PdAl (P2_13, no. 198), substitutional Cl (Cl_Pd) in the off-centre configuration | r2SCAN + defect scattering theory (remark: not checked against measurements) | Δρ_0/c in the dilute limit 59.9 μΩ cm per at.%
O-deficient, Mg-doped monoclinic ZrO2 (P21/c), 3.12% of cation sites holding Mg and 1.56% of O sites empty for charge neutrality, clamped to the polar phase's (001) plane at +3% biaxial strain, in its own lowest orientation, one quasi-random Zr31MgO63 cell | PBEsol (remark: not checked against measurements) | mean strain-clamped static permittivity, electronic plus ionic 20.6 | clamped out-of-plane static permittivity, with the long and twofold axes both in the film plane 22.3 | average high-frequency dielectric constant ε_∞ 5.20 | minimum principal static dielectric constant (clamped, constant strain) 17.8 | intermediate principal value of the clamped static dielectric tensor 21.6 | highest principal static k value at fixed strain 22.3
Ru(tmm)(CO)3 adsorbed on Ru(0001), tmm: trimethylenemethane | optB88-vdW//rev-vdW-DF2 (remark: the same calculation in rev-vdW-DF2 missed its lab check; some starts fell apart, so it may be short-lived) | E_ads (negative if bound) -3.22 eV | formation energy w.r.t. Ru(s) + CH4(g) + H2O(g) + H2(g) 6.72 eV
hydroxylated rutile SnO2(110), with 4.7 terminal OH and 4.7 bridging OH per nm², inhibitor layer of butanethiol (bound by BuSH + OH* → C4H9S* + H2O), 1.29 nm² cell | r2SCAN+rVV10 (remark: this method missed its lab check on layers' densities and losses; this layer may not form) | saturation coverage θ_sat (filled until no sites remain or further molecules gain over 0.5 eV less than the first) 3.1 molecules per nm²
adsorbate-free Mo(110), surface Mo atom (bonded to H and 10 Mo; level with the adsorbate-free surface's top heavy atom) beside reacted SiH2 (split into SiH (on Mo) and H (on Mo)), coverage 0.89 per nm² | r2SCAN ΔSCF on r2SCAN+rVV10 geometries (remark: its lab check passed, but had no case like this; other products may be lower) | E_B(Mo 3d5/2) (E_F = 0, calibrated to one experimental line) 227.72 eV | Mo 3d5/2 chemical shift referenced to the substrate's own Mo 3d5/2 line -0.17 eV | Mo 3d5/2 CLS in the initial-state approximation, relative to the substrate peak -0.06 eV | final-state component of the Mo 3d5/2 CLS (referenced to the substrate line) -0.11 eV
amorphous Al2O3 film on amorphous InGa3Zn2O8, model's only O atom bonded to two Al and two Ga in the amorphous Al2O3 in a stack | PBEsol on HSE06 geometries (remark: atoms' shifts narrowly missed their lab check; one small model of the interface; includes this model's interface dipole) | initial-state O 1s BE shift vs. the mean BE inside a-InGa3Zn2O8 0.41 eV
the second transition state in the aqueous cleavage of the Si-O bond of SiF2-O in the ring SiF2O(SiH2O)4 (a cluster model of SiO2) by acid hydrolysis with H3O⁺, 3 further explicit waters, etchant at 1 mol/L, associative path; at this point: H transfer | ωB97M-V/SMD//B3LYP-D4 | WBI(Si–O_leaving) 0.47 | IAO charge on the central Si atom 1.99 e | IAO charge on the leaving O -0.90 e
clean (-111) surface of monoclinic ZrO2, ordered monolayer of the phosphonic acid C4H11O3P (R-PO(OH)2 → RPO3H* + H*, R = butyl, H* on a surface anion) | r2SCAN+rVV10 on rev-vdW-DF2 geometries (remark: not checked against measurements; a small difference, which magnifies errors; at one density or more, a proton has passed between the heads, so the equation gives their average form; at one density or more, protons moved, so the layer isn't quite the equation's product) | reaction energy per additional molecule as coverage goes from 2.25 to 4.51 nm⁻² (negative if favourable) -2.1 eV
CH3C(CH2)OH adsorbed on Ru/Si-terminated CsCl-type RuSi(110) | rev-vdW-DF2 (remark: this method missed its lab check on binding energies) | free energy of adsorption with harmonic vibrational contributions at 200 °C and 10 Pa 0.35 eV | free energy of adsorption with harmonic vibrational contributions at 300 °C and 10 Pa 0.61 eV | free energy of adsorption with harmonic vibrational contributions at 400 °C and 10 Pa 0.86 eV
isolated neutral S–Xe atom pair, lowest electronic state found, relative to the separate atoms | scalar-relativistic LDA (remark: not checked against measurements) | energy relative to the separated atoms at R = 1.2 Å 75.47 eV | energy relative to the separated atoms at R = 1.3 Å 50.43 eV | energy relative to the separated atoms at R = 1.4 Å 33.05 eV | energy relative to the separated atoms at R = 1.5 Å 21.23 eV | energy relative to the separated atoms at R = 1.6 Å 13.30 eV | energy relative to the separated atoms at R = 1.8 Å 4.650 eV
amorphous InGaZnO4 of low density (5.24 g/cm³), O atom (bonded to 2 In, 1 Ga and 1 Zn; 2.70 Å from the defect) at interstitial H (charge -1; as a hydroxyl; nearest metals Ga at 2.4 Å, Zn at 2.5 Å, Zn at 2.5 Å, In at 2.6 Å and In at 3.1 Å) | r2SCAN (remark: such values missed their lab check; a learned potential made the glass; metals trap two of the electrons, and in HSE06 such forms are almost never as stable as charge +1; includes a lasting rearrangement of the glass) | ¹⁷O quadrupolar coupling constant C_Q -3.20 MHz | EFG tensor asymmetry 0.34
initially unpassivated TiN(100) with hydrogen adsorbed to an areal density of 5.6 atoms/nm², 0.71 nm² cell | r2SCAN+rVV10 (remark: a rebuilt layer, which a real surface needn't reach) | mean net atomic charge (Bader) before modification, surface N that gains 2 added H neighbours -1.78 e | mean Bader charge of surface N bonded to 2 added H, after modification -1.34 e | pre-modification average N–Ti back-bond distance (bonds that remain unbroken) at surface N sites that bind 2 added H 2.116 Å | post-modification average N–Ti back-bond distance (unbroken bonds) at surface N sites with 2 added H 2.181 Å
a free-standing (0001) film of 7 cation layers cut from wurtzite (P63mc) AlN, bare | r2SCAN on r2SCAN+rVV10 geometries (remark: not checked against measurements; unsure, as the film's gap is nearly or fully closed in r2SCAN+rVV10; includes the effect of the field from its faces' net charge; it may have no barrier to the lower form; only metastable) | slab energy in excess of the bulk crystal divided by the total area of both surfaces 3.881 J/m2 | energy relative to bulk wurtzite (P63mc) 576.7 meV per cation
Cu(111) + adatom, reaction CuCl* + PEt3(g) → CuCl(PEt3)* at the added Cu atom (originally bonded to 3 Cu), 1.37 nm² cell | rev-vdW-DF2//r2SCAN+rVV10 (remark: not checked against measurements) | reaction energy of the ligand uptake step -1.91 eV
methylated a-SiO2 (SiOCH model) with 2.8 Si-CH3 and 1.4 OH per nm², bis(ethylcyclopentadienyl)ruthenium adsorbed on a full inhibitor layer of (dimethylamino)trimethylsilane (bound by SiMe3(NMe2) + H* → SiC3H9* + C2H7N; 0.7 per nm²), 1.45 nm² cell, gas at 10 Pa | transition-state theory on HSE06-D3(BJ)//r2SCAN+rVV10 (remark: not checked against measurements; one patch of a glass that a learned potential made; the slab may have a lower form; with estimated vibrations) | log10 θ_eq of the intact molecule at 250 °C, neglecting reactions -7.3
Mg_Ta in a-Ta50N32O18, mean over sites | PBEsol on r2SCAN geometries (remark: not checked against measurements; a learned potential made the glass) | substitutional formation energy referenced to bulk Mg and bulk Ta 0.36 eV